DFT results

amorphous oxide with a metal composition of In:Ga:Zn = 5:1:6, Zn atom (bonded to 4 O; 2.54 Å from the defect) at an O vacancy (charge +2; the missing O was bonded to 1 In and 3 Zn; nearest metals Zn at 2.0 Å, In at 2.3 Å, Zn at 2.4 Å, Zn at 2.5 Å and In at 3.6 Å); LAK on r²SCAN geometries (remark: such values missed their lab check; a learned potential made the glass); quadrupole coupling C_Q of ⁶⁷Zn 28.2 MHz
a-Ga-Zn-O (cation ratio Ga:Zn = 1:5), Zn atom (bonded to 4 O; 3.89 Å from the defect) (the higher in coupling of 2 such) at interstitial H (charge +1; as a hydroxyl; nearest metals Zn at 2.6 Å, Zn at 2.7 Å, Zn at 2.8 Å, Zn at 3.0 Å and Zn at 3.0 Å); HSE06 on r²SCAN geometries (remark: such values missed their lab check; a learned potential made the glass; includes a lasting rearrangement of the glass); quadrupole coupling C_Q of ⁶⁷Zn 18.0 MHz
amorphous InGaZnO4 of low density (5.24 g/cm³), Zn atom (bonded to 3 O; to 4 O without the defect; 2.66 Å from the defect) at an O vacancy (charge 0; the missing O was bonded to 1 In and 3 Zn; nearest metals Zn at 1.8 Å, In at 1.9 Å, Zn at 2.3 Å and Zn at 2.7 Å); r2SCAN meta-GGA (remark: such values missed their lab check; a learned potential made the glass); quadrupole coupling C_Q of ⁶⁷Zn 60.0 MHz; field-gradient asymmetry η 0.26
amorphous In-Ga-Zn oxide (In:Ga:Zn = 1:1:2), Zn atom (bonded to 3 O and 1 H; to 4 O without the defect; 1.71 Å from the defect) at an O vacancy holding one H (charge -1; as H on metal; the missing O was bonded to 1 Ga and 2 Zn; nearest metals Ga at 1.8 Å, Zn at 2.0 Å, Zn at 2.6 Å, Zn at 3.2 Å and Zn at 3.7 Å); HSE06 on r²SCAN geometries (remark: such values missed their lab check; a learned potential made the glass; it may ionize in a larger cell; metals trap two of the electrons, and in HSE06 such forms are almost never as stable as charge +1; includes a lasting rearrangement of the glass); quadrupole coupling C_Q of ⁶⁷Zn -23.2 MHz
a-Ga-Zn-O (cation ratio Ga:Zn = 1:2), Zn atom (bonded to 4 O at 1.94 to 2.00 Å), quenched sample no. 1, free of defects; r2SCAN meta-GGA (remark: such values missed their lab check; a learned potential made the glass); quadrupole coupling C_Q of ⁶⁷Zn 16.2 MHz; field-gradient asymmetry η 0.19
amorphous oxide with a metal composition of In:Ga:Zn = 1:1:4, Zn atom (bonded to 5 O; 3.32 Å from the defect) at interstitial H (charge +1; as a hydroxyl; nearest metals Zn at 2.3 Å, Ga at 2.4 Å, Ga at 2.7 Å, Zn at 2.8 Å and Zn at 3.2 Å); LAK on r²SCAN geometries (remark: such values missed their lab check; a learned potential made the glass; includes a lasting rearrangement of the glass); quadrupole coupling C_Q of ⁶⁷Zn -13.6 MHz
amorphous oxide with a metal composition of In:Ga:Zn = 1:3:6, Zn atom (neighbours O at 1.95, 2.02, 2.13 and 2.32 Å; H at 1.62 Å; nearest metal Ga at 2.76 Å; 1.62 Å from the defect) at an O vacancy holding one H (charge -1; as H on metal; the missing O was bonded to 2 Ga and 1 Zn; nearest metals Ga at 1.8 Å, Zn at 2.0 Å, Ga at 2.4 Å, Zn at 2.5 Å and Zn at 3.1 Å); HSE06 on r²SCAN geometries (remark: such values missed their lab check; a learned potential made the glass; it may ionize in a larger cell; metals trap two of the electrons, and in HSE06 such forms are almost never as stable as charge +1; the sign means little, as η is near 1); quadrupole coupling C_Q of ⁶⁷Zn 19.0 MHz; field-gradient asymmetry η 0.99
amorphous oxide with a metal composition of In:Ga:Zn = 5:1:3, Zn atom (with a share of the trapped electrons; neighbours O at 1.89, 2.01 and 2.03 Å; nearest metal In at 2.64 Å; 3.81 Å from the defect) at interstitial H (charge -1; as a hydroxyl; nearest metals Ga at 2.4 Å, Ga at 2.5 Å, In at 2.6 Å, Zn at 3.0 Å and In at 3.1 Å); LAK on r²SCAN geometries (remark: such values missed their lab check; a learned potential made the glass; it may ionize in a larger cell; metals trap two of the electrons, and in HSE06 such forms are almost never as stable as charge +1; includes a lasting rearrangement of the glass); quadrupole coupling C_Q of ⁶⁷Zn -22.6 MHz; field-gradient asymmetry η 0.57
amorphous In-Zn oxide (In:Zn = 2:1), Zn atom (bonded to 4 O at 1.87 to 2.06 Å), defect-free, quenched sample 1; HSE06 on r²SCAN geometries (remark: such values missed their lab check; a learned potential made the glass); quadrupole coupling C_Q of ⁶⁷Zn -28.3 MHz
a-In-Zn-O (cation ratio In:Zn = 1:3), Zn atom (bonded to 4 O; 3.74 Å from the defect) at interstitial H (charge -1; as H on metal; nearest metals Zn at 1.6 Å, Zn at 1.7 Å, In at 2.7 Å, Zn at 2.7 Å and In at 2.8 Å); r2SCAN meta-GGA (remark: such values missed their lab check; a learned potential made the glass; usually not the lowest form at this charge); quadrupole coupling C_Q of ⁶⁷Zn 20.1 MHz; field-gradient asymmetry η 0.66
amorphous oxide with a metal composition of In:Ga:Zn = 2:1:2, Zn atom (bonded to 5 O; to 4 O without the defect; 3.00 Å from the defect) at interstitial H (charge -1; as a hydroxyl; nearest metals Zn at 2.6 Å, In at 2.7 Å, In at 2.7 Å, In at 2.8 Å and Zn at 3.0 Å); r2SCAN meta-GGA (remark: such values missed their lab check; a learned potential made the glass; metals trap two of the electrons, and in HSE06 such forms are almost never as stable as charge +1; includes a lasting rearrangement of the glass); quadrupole coupling C_Q of ⁶⁷Zn 28.5 MHz; field-gradient asymmetry η 0.47
a-Ga-Zn-O (cation ratio Ga:Zn = 1:1), Zn atom (bonded to 4 O; 3.55 Å from the defect) at an O vacancy holding two H (charge 0; as two H on metals; the missing O was bonded to 2 Ga and 1 Zn; nearest metals Ga at 1.8 Å, Zn at 1.9 Å, Ga at 2.2 Å, Zn at 3.2 Å and Ga at 3.2 Å); LAK on r²SCAN geometries (remark: such values missed their lab check; a learned potential made the glass); quadrupole coupling C_Q of ⁶⁷Zn 17.2 MHz
a-In-Zn-O (cation ratio In:Zn = 1:1), Zn atom (bonded to 4 O at 1.92 to 2.14 Å), quenched sample no. 1, free of defects; HSE06 on r²SCAN geometries (remark: such values missed their lab check; a learned potential made the glass); quadrupole coupling C_Q of ⁶⁷Zn 33.2 MHz
amorphous In-Zn oxide (In:Zn = 5:1), Zn atom (neighbours O at 1.87, 1.93, 1.99 and 2.00 Å; nearest metal Zn at 2.92 Å; 2.75 Å from the defect) at interstitial H (charge +1; as a hydroxyl; nearest metals Zn at 2.2 Å, In at 2.5 Å, In at 2.5 Å, Zn at 2.7 Å and In at 2.8 Å); HSE06 on r²SCAN geometries (remark: such values missed their lab check; a learned potential made the glass); quadrupole coupling C_Q of ⁶⁷Zn -21.8 MHz; field-gradient asymmetry η 0.68
amorphous In-Ga-Zn oxide (In:Ga:Zn = 4:2:3), Zn atom (with a share of the trapped electrons; neighbours O at 1.96, 1.96 and 2.05 Å; nearest metal In at 2.74 Å; 2.91 Å from the defect) at interstitial H (charge -1; as a hydroxyl; nearest metals Zn at 2.3 Å, Ga at 2.5 Å, Zn at 2.6 Å, In at 2.8 Å and Zn at 2.9 Å); r2SCAN meta-GGA (remark: such values missed their lab check; a learned potential made the glass; it may ionize in a larger cell; metals trap two of the electrons, and in HSE06 such forms are almost never as stable as charge +1; includes a lasting rearrangement of the glass); quadrupole coupling C_Q of ⁶⁷Zn -14.6 MHz; field-gradient asymmetry η 0.22
amorphous oxide with a metal composition of In:Ga:Zn = 3:1:1, Zn atom (with a share of the trapped electrons; neighbours O at 1.95, 1.99 and 2.11 Å; nearest metal Ga at 2.34 Å; 3.88 Å from the defect) at interstitial H (charge -1; as a hydroxyl; nearest metals Zn at 2.3 Å, Zn at 2.4 Å, Ga at 2.5 Å, Ga at 2.6 Å and In at 2.6 Å); LAK on r²SCAN geometries (remark: such values missed their lab check; a learned potential made the glass; it may ionize in a larger cell; metals trap two of the electrons, and in HSE06 such forms are almost never as stable as charge +1); quadrupole coupling C_Q of ⁶⁷Zn 21.6 MHz; field-gradient asymmetry η 0.80